Calculated properties

HSE06 hybrid DFT run on (101)-oriented Ga₄Nb₂Ti surface (I4/mmm), 12.6 Å film (remark: doubtful: it includes the strain energy of another functional's geometry) finished: surface energy = 1.73 J/m2
DFT-LDA run on 1T-CrTe2 (P-3m1), sheet, 3 layers finished: cleavage energy = 0.46 J/m2
v2-sregTM run on LiNaC₂N₂ (Pmc2₁) (remark: doubtful) finished: hole mass (harmonic mean over directions) = 7.511 m_e
HSE06 hybrid DFT run on (010)-oriented CuBSSe surface (Cc), 7.2 Å film finished: ionization energy = 5.82 eV
r²SCAN+D4 run on (010)-oriented K₂HSBr surface (P2₁/m), 14.4 Å film finished: electron affinity = 1.29 eV
r2SCAN meta-GGA run on Ba₄Sb₃ (I-43d) finished: lattice constant a = 10.52 Å
HSE06 hybrid DFT run on Pd3Ag2Sn (Cmmm), (010) surface, 6.1 Å film finished: density of states within about 0.2 eV of the Fermi level = 0.190 states/eV per atom
MS1 run on (100)-oriented Sc₂Si₃ surface (Fdd2), 6.7 Å film (remark: doubtful: it includes the strain energy of another functional's geometry) finished: surface energy = 1.03 J/m2
DFT (PBEsol) run on In₃PtLa (I4mm) finished: density of states within about 0.4 eV of the Fermi level = 0.459 states/eV per atom
r2SCAN meta-GGA run on (100)-oriented Cu₂GdSi₂ surface (I4/mmm), 4.0 Å film finished: spin polarisation near the Fermi level = 26.52 %, largest spin moment on one atom = 6.834 μB
DFT (PBEsol) run on Y2Sc2CSb2 (I4/mmm) finished: elastic constant C33 = 176.6 GPa, elastic constant C44 = 27.41 GPa, Poisson's ratio (Hill average) = 0.265, longitudinal speed of sound in a polycrystal = 5.154 km/s, transverse speed of sound in a polycrystal = 2.915 km/s, elastic Debye temperature = 345.3 K
HSE06 hybrid DFT run on Ga₃Ca₅ (Fmmm), neutral gallium monovacancy (site 2 of 3), 32-atom cell, Ga-rich (remark: doubtful: it includes the strain energy of another functional's geometry) finished: formation energy = 1.19 eV
HSE06 hybrid DFT run on Zn₇SSe₆ (Imm2), neutral zinc monovacancy (site 4 of 4), 28-atom cell (remark: doubtful: the moment doesn't fit the electron count, so bands are partly filled on this k-mesh) finished: calculated widest gap near the Fermi level = 1.795 eV, calculated gap between filled and empty levels = 0.000 eV, net spin moment of the cell = 1 μB, largest spin moment on one atom = 0.232 μB
HSE06 hybrid DFT run on GaInCdO₄ (Cm), silver substitutional on cadmium, 1 in 4 finished: calculated widest gap near the Fermi level = 1.472 eV, calculated gap between filled and empty levels = 1.472 eV, net spin moment of the cell = 1 μB, largest spin moment on one atom = 0.520 μB
DFT (PBEsol) run on Co6Pd (R-3m) finished: density of states within about 0.4 eV of the Fermi level = 1.076 states/eV per atom, spin polarisation near the Fermi level = -62.25 %, largest spin moment on one atom = 1.762 μB
HISS run on Ga₂Ru₃Mg₃B (P31m), lead substitutional on magnesium, 1 in 9 finished: density of states within about 0.4 eV of the Fermi level = 0.179 states/eV per atom
r²SCAN+SOC run on Zr₃GeSi (C2/m), neutral zirconium monovacancy (next to 2 Ge and 2 Si), 30-atom cell, from the pure elements (remark: doubtful: it includes the strain energy of another functional's geometry) finished: formation energy = 3.24 eV
DFT (PBEsol) run on EuAl2Ge2 (P-3m1), (11-20) surface, 4.2 Å film finished: mean distance to the nearest neighbour = 2.614 Å, distance between the film's outermost nuclei = 2.514 Å, shortest distance between two atoms = 2.509 Å
DFT (PBEsol) run on (100)-oriented Pd₂AsTe surface (P2₁/c), 8.1 Å film finished: work function = 4.63 eV
DFT (PBEsol) run on In₆Mg₅Sr, (010) film, about 7 Å thick ({110} on the underlying tetragonal axes), with Sn for the outermost In finished: work function = 4.04 eV
HSE06 hybrid DFT run on (110)-oriented Mn₂WSi surface (Fm-3m), 4.1 Å film finished: net magnetic moment = 1.41 μB/atom
r2SCAN meta-GGA run on AlAu₃Mn₂ (P4mm) finished: lattice constant a = 3.435 Å, lattice constant c = 8.399 Å
BEEF-vdW run on Ga2AlB5N8 (Pm), neutral Li interstitial, 32-atom cell finished: calculated widest gap near the Fermi level = 2.336 eV, calculated gap between filled and empty levels = 0.619 eV
HSE06 hybrid DFT run on KAuC2 (P4/mmm), Ag substituting for Au, 1 in 8 finished: calculated widest gap near the Fermi level = 2.928 eV, calculated gap between filled and empty levels = 2.928 eV